* V-doped 4H-SiC (P6₃mc, 1.3×10²¹ cm⁻³, 2.78% of Si sites substituted), dopants: neutral and periodic, site: quasi-cubic, neighbors: 4 C, lattice: undoped r2SCAN, site symmetry: m, SOC: off: HSE06 on r2SCAN geometries (remark: not checked against measurements; another form is close in energy, and other methods may prefer it) calculated average energy of the lowest majority-spin V d gap state above the VB edge 0.36 eV, calculated bottom of the lowest majority-spin V d level in the gap (above the valence band edge) 0.30 eV, calculated top of the lowest majority-spin V d level in the gap above the valence band edge 0.49 eV, fractional occupation of the lowest majority-channel V d level in the gap 100 %, share on V of the lowest majority-spin V d level in the gap 70 %